DFT results

Calculations on the (001) surface of Sm2Cr2C3 (space group C2/m) with r²SCAN yield a surface energy of 1.3 J/m².

Calculations on the (11-1) facet of intermetallic YMn8Fe4 (space group Cm) with r²SCAN yield a surface energy of 1.8 J/m².

With r²SCAN, we obtain for the (112) facet of vanadium iron boride (VFe2B4) (space group Immm) a surface energy of 2.3 J/m².

Calculations on the (310) surface of Nb2Sn (space group P42/mnm) with r²SCAN yield a surface energy of 1.5 J/m².

Calculations on the (201) facet of terbium magnesium germanide (Tb2MgGe2) (space group P4/mbm) with r²SCAN yield a surface energy of 1.3 J/m².

With r²SCAN, we obtain for the (100) facet of zirconium tantalum carbide (ZrTa3C4) (space group Pm-3m) a surface energy of 1.6 J/m².

With r²SCAN, we obtain for the (103) facet of tantalum niobium carbide (TaNb2C3) (space group Immm) a surface energy of 1.6 J/m².

Calculations on the (331) facet of ordered Ga0.25Al0.75Sb (space group P-43m) with r²SCAN+rVV10 (remark: may be polar) yield a surface energy of 0.9 J/m².